{"compound": "SiO₂ on pseudomorphic Si₀.₇₅Ge₀.₂₅(001) with the in-plane lattice constant of Si", "system": "Si dangling bond (backed by two Si and one Ge, a model of the Pb1 centre) with Sb in place of the Si near the interface, 1.0 Å into the Si0.75Ge0.25 from interface 1", "method": "HSE06 hybrid DFT", "remark": "one site in one model; shallow levels aren't counted", "lowest-energy charge state over the entire Si₀.₇₅Ge₀.₂₅ bandgap [e]": 0.00}
{"compound": "In on Si's site near the interface of pseudomorphic Si0.75Ge0.25 on Si(001)", "system": "2.0 Å into the Si from interface 1, at a site bonded to 4 Si", "method": "HSE06 hybrid DFT", "remark": "one site in one model; shallow levels aren't counted", "lowest-energy charge state over the entire Si₀.₇₅Ge₀.₂₅ bandgap [e]": -1}